First-principles data

We ran r2SCAN meta-GGA on cubic Cu1 Sn1 Zr6 (Pm-3, No. 200) (uniaxial strain ∥ [111]: +2%, transverse dimensions constant) and found that its density of states N(E) averaged over approximately EF ± 0.2 eV is 0.711 states/eV per atom, its strain-induced change in total energy is 4.175 meV per atom and its uniaxial stress (tension positive) is 3.168 GPa.